Computed values

Within optB88-vdW//rev-vdW-DF2, the splitting of surface-bound CH3OH into surface-bound CH2OH and one H adatom on Mo(110) with C6H5C2H5 preadsorbed at an areal density of 1.7 nm⁻² (1.75 nm² cell, PhEt: ethylbenzene) (remark: the same calculation in rev-vdW-DF2 missed its lab check on clean surfaces' barriers; the search may have missed a lower arrangement of the layer; the clean surface's cell may differ in width) is found to have an energy of the transition state less that on the clean surface, both relative to the gas of 0.13 eV.